optB86b-vdW run on BaSrS₂O₈ (space group P3̄m1), La_Sr center, La doping level: 25% finished: total magnetic moment per cell = 0.989 Bohr magnetons, maximum spin magnetic moment on a single atom = 0.294 Bohr magnetons
HSE06 run on MgZnCdS₂Se (space group Cc) finished: enthalpy of formation = -1.06 eV/atom
HSE06 run on Pd₆SnBi₂ (space group Cm), Ga_Sn center, 1 out of 4 finished: density of states within about 0.4 eV of the Fermi energy = 0.275 states/eV per atom
HSE06 run on CdIn₂GeN₄ (space group I4̄2m), Cdᵢ⁰ center, relative to the pure elements, supercell of 32 atoms (remark: doubtful: it includes the strain energy of another functional's geometry) finished: formation enthalpy = 6.60 eV
r²SCAN+D3(BJ)-ATM run on SrAg₂Te₂ (space group C2/c), (0 1 0) face, slab thickness = 8.8 Å finished: theoretical energy gap = 1.59 eV
r²SCAN run on In₄SnTe₅ (space group I4/mmm), (1 0 0) face, slab thickness = 8.8 Å finished: work function Φ = 4.52 eV
HSE06 run on Pd₂AgGa (space group P4/mmm), (1 1 0) face, slab thickness = 6.2 Å (remark: doubtful: it includes the strain energy of another functional's geometry) finished: surface energy σ = 1.04 J m⁻²
LDA run on In₃GaAs₃Sb (space group Pmm2), Ge_As center (next to 2 Ga and 2 In), 1 out of 12 (remark: doubtful: it includes the strain energy of another functional's geometry) finished: substitution energy E_sub = 0.84 eV
PBEsol run on Ti₂TaNbO₈ (space group Immm) (remark: doubtful) finished: arithmetic mean of the Voigt and Reuss shear moduli = 93.95 GPa, polycrystalline Young's modulus (Hill) = 247.9 GPa, VRH Poisson's ratio = 0.320, longitudinal sound velocity v_l (polycrystalline) = 7.537 km/s, shear sound speed (polycrystalline) = 3.881 km/s, θ_D from the mean sound velocity = 581.1 K
r²SCAN+SOC run on WIr2In (space group P4/mmm), (110) surface, 12.1 Å film finished: surface energy σ = 2.21 J m⁻²
HSE06 run on CaO2 (space group Pna21), (100) surface, 7.0 Å film finished: IP = 5.33 eV
OFR2 run on MgYIr₄ (space group F4̄3m), Y_Ir⁰ center, simulation box of 24 atoms finished: density of states within about 0.4 eV of the Fermi energy = 0.719 states/eV per atom